Calculated properties

formula	case	functional	shortest Ge–As distance around Ge (×4) [Å]	stretching force constant between germanium and each of its 4 nearest arsenic atoms [eV/Å²]
B3 AlAs	aluminum-site germanium, net charge +1 e	DFT-PBEsol	2.47	6.0